Simulation summary

| compound | system | theory | remark | result |
|---|---|---|---|---|
| gaseous CoCp(CO)(SMe2) | name: carbonyl(cyclopentadienyl)(dimethyl sulfide)cobalt | ωB97M-V//ωB97X-D3(BJ) | a ground state's spin is unsure | energy change of the cation on relaxation from the neutral geometry -0.38 eV |
| gaseous LaCl2(OSiMe3) | name: dichloro(trimethylsiloxo)lanthanum | ωB97M-V//ωB97X-D3(BJ) | - | energy change of the cation on relaxation from the neutral geometry -1.03 eV; anion energy change on optimisation from the neutral molecule's geometry -0.11 eV |
| gaseous S(OtBu)2 | name: bis(tert-butoxo)sulfur | ωB97M-V//ωB97X-D3(BJ) | - | energy change of the cation on relaxation from the neutral geometry -0.59 eV |
| gaseous Co(CO)2(NO)(PH3) | name: dicarbonyl(nitrosyl)(phosphine)cobalt | ωB97M-V//ωB97X-D3(BJ) | spin-contaminated | energy change of the cation on relaxation from the neutral geometry -0.61 eV |
| gaseous TeH(OtBu) | name: (tert-butoxo)hydridotellurium | ωB97M-V//ωB97X-D3(BJ) | the ion is at best metastable | energy change of the cation on relaxation from the neutral geometry -0.33 eV |
| gaseous As(OH)(OiPr)2 | name: hydroxydiisopropoxyarsine | ωB97M-V//ωB97X-D3(BJ) | - | energy change of the cation on relaxation from the neutral geometry -0.74 eV |
| gaseous CrO2(NMe2)2 | name: bis(dimethylamido)dioxochromium | ωB97M-V//ωB97X-D3(BJ) | spin-contaminated | energy change of the cation on relaxation from the neutral geometry -0.31 eV |
| gaseous Sn(OEt)4 | name: tetraethoxotin | ωB97M-V//ωB97X-D3(BJ) | - | ΔE_relax (cation, neutral geometry → rearranged cation geometry) -1.41 eV |